Calculated properties

When P63/mmc C(0001) on Pa-3 SrN2O6(111) is calculated with r2SCAN+rVV10, the minimum distance across the interface d$_{min}$ is 3.07 Å and the interfacial dipole is -0.360 eV.

We ran r2SCAN+rVV10 with HSE06 band edges on a Mo$_{3}$Ge(100) [Pm-3n] contact to ScBO$_{3}$(10-14) [R-3c] (remark: this method failed a lab check: a barrier's change between two metals on one substrate) and found that its barrier height Φ$_{Bn}$ is 1.81 eV and its barrier height Φ$_{Bp}$ is 4.51 eV.

We ran r2SCAN+rVV10 with HSE06 band edges on CuGaS$_{2}$(110) [I-42d] covered by RbCl(110) [Fm-3m] and found that its E$_{v}$(RbCl) - E$_{v}$(CuGaS$_{2}$) is -2.82 eV and its E$_{c}$(RbCl) - E$_{c}$(CuGaS$_{2}$) is 1.29 eV.

We ran r2SCAN+rVV10 on a two-layer TlSiTe$_{3}$ slab and found that its normal interface stiffness (K$_{nn}$) is 46.4 GPa/nm, its interfacial shear stiffness is 13.4 GPa/nm and its interlayer gap d$_{gap}$ (nucleus to nucleus) is 3.12 Å.

When SnSe(100) [Pnma] covered by Sr$_{2}$Ge(010) [Pnma] is calculated with r2SCAN+rVV10 with HSE06 band edges, the E$_{v}$(Sr$_{2}$Ge) - E$_{v}$(SnSe) is 0.522 eV and the E$_{c}$(Sr$_{2}$Ge) - E$_{c}$(SnSe) is 0.323 eV.

When GeH/GaTe bilayer is calculated with r2SCAN+rVV10, the binding energy per unit area is 8.07 meV/Å², the interlayer distance is 2.85 Å and the interfacial dipole is 0.0224 eV.

When Ir(100) [Fm-3m]/Nb$_{5}$N$_{6}$(10-10) [P6$_{3}$/mcm], lattice match 3 is calculated with r2SCAN+rVV10, the W$_{sep}$ is 5.21 J/m^2, the minimum distance across the interface d$_{min}$ is 2.12 Å and the work function difference (Ir minus Nb$_{5}$N$_{6}$) is 2.19 eV.

We ran r2SCAN+rVV10 on P4mm BaTiO3(100) on Fd-3m Si(100) and found that its minimum distance across the interface d$_{min}$ is 1.67 Å.

When Ge(100) [Fd-3m] covered by Ag$_{2}$SiS$_{3}$(001) [P2$_{1}$/c] is calculated with r2SCAN+rVV10 with HSE06 band edges, the E$_{v}$(Ag$_{2}$SiS$_{3}$) - E$_{v}$(Ge) is -1.71 eV and the E$_{c}$(Ag$_{2}$SiS$_{3}$) - E$_{c}$(Ge) is 0.129 eV.

We ran r2SCAN+rVV10 with HSE06 band edges on a ZrSi$_{2}$(021) [Cmcm] contact to AlGaAs$_{2}$(112) [P-4m2] [zincblende (110)] (remark: this method failed a lab check: a barrier's change between two metals on one substrate) and found that its barrier height Φ$_{Bn}$ is 0.697 eV and its barrier height Φ$_{Bp}$ is 1.05 eV.

When LaPd$_{3}$(110) [Pm-3m]/Sr$_{3}$P$_{2}$O$_{8}$(01-12) [R-3m], lattice match 2 is calculated with r2SCAN+rVV10 (remark: this method failed a lab check: work of separation), the W$_{sep}$ is 0.949 J/m^2.

When Cmce Ga(001) on F-43m GaAs(110) is calculated with r2SCAN+rVV10 (remark: this method failed a lab check: work of separation), the W$_{sep}$ is 0.821 J/m^2.

When Pm-3m BaZrO3(100) on R3m InSe(0001) is calculated with r2SCAN+rVV10, the W$_{sep}$ is 0.341 J/m^2, the minimum distance across the interface d$_{min}$ is 3.24 Å and the interfacial dipole is 0.156 eV.

We ran r2SCAN+rVV10 with HSE06 band edges on Fm-3m Ag(100) on Ia-3d Y3Al5O12(110) (remark: this method failed a lab check: a barrier's change between two metals on one substrate) and found that its barrier height Φ$_{Bn}$ is 2.80 eV and its barrier height Φ$_{Bp}$ is 3.45 eV.

We ran r²SCAN on zircon-type ZrSiO$_{4}$ and found that its D$_{calc}$ is 4.63 g/cm³, its formation energy ΔE$_{cp}$ relative to the most competing phases is -40 meV atom⁻¹ and its E$_{coh}$ is 7.04 eV/atom. When it is measured, the density is 4.7 g/cm³ (zircon, 298 K).

We ran r2SCAN+rVV10 on Pm-3m Sr3BiN(110) on F-43m ZnTe(110) and found that its W$_{sep}$ is 0.491 J/m^2, its minimum distance across the interface d$_{min}$ is 2.69 Å and its interfacial dipole is -1.65 eV.

We ran r2SCAN+rVV10 with HSE06 band edges on AlSb(110) [F-43m] covered by MgS(100) [Fm-3m] and found that its E$_{v}$(MgS) - E$_{v}$(AlSb) is -1.57 eV and its E$_{c}$(MgS) - E$_{c}$(AlSb) is 0.706 eV.

When Tl(10-10) [P6$_{3}$/mmc]/Pb$_{2}$ZrTiO$_{6}$(110) [I4mm] [perovskite (100)] is calculated with r2SCAN+rVV10, the minimum distance across the interface d$_{min}$ is 2.83 Å and the interfacial dipole is 0.304 eV.

We ran r2SCAN+rVV10 with HSE06 band edges on a W$_{5}$Si$_{3}$(100) [I4/mcm] contact to Sc$_{2}$O$_{3}$(100) [Ia-3] (remark: this method failed a lab check: a barrier's change between two metals on one substrate) and found that its barrier height Φ$_{Bn}$ is 1.46 eV and its barrier height Φ$_{Bp}$ is 4.22 eV.

We ran r2SCAN+rVV10 with HSE06 band edges on LiBr(110) [Fm-3m] covered by ZnSe(110) [F-43m], lattice match 3 and found that its E$_{v}$(ZnSe) - E$_{v}$(LiBr) is 1.76 eV and its E$_{c}$(ZnSe) - E$_{c}$(LiBr) is -2.03 eV.

When Cu$_{3}$Au(111) on a Si-terminated La$_{2}$SiO$_{5}$(010) substrate is calculated with r2SCAN+rVV10, the interfacial distance is 1.93 Å.

When I41/amd Sn(100) on Fm-3m Ir(100) is calculated with r2SCAN+rVV10, the W$_{sep}$ is 3.90 J/m^2, the minimum distance across the interface d$_{min}$ is 2.65 Å and the work function difference (Sn minus Ir) is -1.72 eV.

When Co$_{2}$MnGe(100) [Fm-3m]/CaS(100) [Fm-3m] is calculated with r2SCAN+rVV10 (remark: this method failed a lab check: work of separation), the W$_{sep}$ is 1.33 J/m^2.

When Al(111) [Fm-3m]/MgPSe$_{3}$(0001) [R-3] is calculated with r2SCAN+rVV10, the minimum distance across the interface d$_{min}$ is 2.42 Å and the interfacial dipole is -0.862 eV.

We ran r2SCAN+rVV10 on SrS(100) [Fm-3m]/Ga$_{2}$AsP(100) [P-4m2] [zincblende (110)] and found that its W$_{sep}$ is 0.410 J/m^2, its minimum distance across the interface d$_{min}$ is 2.41 Å and its interfacial dipole is -1.59 eV.

When ErMg(100) [Pm-3m]/LaCuO$_{2}$(01-12) [R-3m] is calculated with r2SCAN+rVV10 (remark: this method failed a lab check: work of separation), the W$_{sep}$ is 1.68 J/m^2.

When P63/mmc C(0001) on Fm-3m HfO2(111) is calculated with r2SCAN+rVV10 (remark: this method failed a lab check: work of separation), the W$_{sep}$ is 0.395 J/m^2.

When wurtsalt ZnZrN2 in P3m1 is calculated with r²SCAN, the B$_{0}$ is 193 GPa.

We ran r2SCAN+rVV10 with HSE06 band edges on CaPtF$_{6}$(01-12) [R-3] covered by Cu$_{3}$VSe$_{4}$(110) [P-43m] and found that its E$_{v}$(Cu$_{3}$VSe$_{4}$) - E$_{v}$(CaPtF$_{6}$) is 3.45 eV and its E$_{c}$(Cu$_{3}$VSe$_{4}$) - E$_{c}$(CaPtF$_{6}$) is 0.496 eV.

When MoTe$_{2}$(001) [P2$_{1}$/m]/RbDyS$_{2}$(0001) [R-3m] is calculated with r2SCAN+rVV10, the minimum distance across the interface d$_{min}$ is 3.65 Å and the interfacial dipole is 2.88 eV.

When TiAl(101) [P4/mmm]/SrMg$_{2}$As$_{2}$(0001) [P-3m1] is calculated with r2SCAN+rVV10 (remark: this method failed a lab check: work of separation), the W$_{sep}$ is 1.27 J/m^2.

We ran r2SCAN+rVV10 on Sr$_{3}$Ti$_{2}$O$_{7}$(001) [I4/mmm]/CdTe(110) [F-43m] and found that its W$_{sep}$ is 0.380 J/m^2, its minimum distance across the interface d$_{min}$ is 2.14 Å and its interfacial dipole is -1.59 eV.